compound; symmetry; system; method; result
rhombohedral Mg₂Pd₅HgPb₂; R3m; -; r²SCAN; volume 17.8 Å3/atom
monoclinic KNa₂BP₂; P2₁/c; -; r²SCAN+rVV10; enthalpy of formation -0.50 eV atom⁻¹
Cs2AgNbTe4; Fddd; -; r²SCAN+rVV10; "crystallographic density D_x 5.06 g/cm³; ΔE vs. competing phases -17 meV atom⁻¹; cohesion energy 3.51 eV atom⁻¹"
orthorhombic NaGa₂; Imma; -; isotropic Eliashberg theory in PBEsol; isotropic Migdal–Eliashberg critical temperature 4.2 K
rhombohedral Cs₃Ag₃Sb₂; R-3m; -; GGA-PBEsol; crystallographic density D_x 5.63 g/cm³
tetragonal MgPdZn; P4/nmm; wavelength: 800, thickness: 10; GGA-PBEsol; "lowest principal plasma energy 6.46 eV; plasma frequency anisotropy ω_p,mid/ω_p,max along the principal axes 1; reflectivity at 800 nm 86 %; negative of the ratio of the real to the imaginary part of the permittivity at 800 nm 2.03; L* value 92; CIELAB a* -2"
rhombohedral ruthenium trioxide; R-3c; -; r²SCAN; "crystallographic density D_x 5.65 g/cm³; ΔE vs. competing phases 134 meV atom⁻¹; cohesion energy 4.48 eV atom⁻¹; DOS at E_F 0.44 per eV per atom"
orthorhombic SiAsH; Cmc2₁; -; HSE06+D3; "calculated E_g^dir 2.76 eV; crystallographic density D_x 3.55 g/cm³"
K3GeO3(NH2); P-1; -; r²SCAN; net magnetization 0.00 μB per atom
rhombohedral rubidium germanium iodide; -; -; r²SCAN+rVV10; "crystallographic density D_x 4.34 g/cm³; ΔE vs. competing phases 33 meV atom⁻¹; cohesion energy 2.71 eV atom⁻¹"
orthorhombic K₄MgZnO₄; I222; -; r²SCAN; enthalpy of formation -1.69 eV atom⁻¹
tetragonal CsLuInF₇; P4mm; -; r²SCAN; enthalpy of formation -3.46 eV atom⁻¹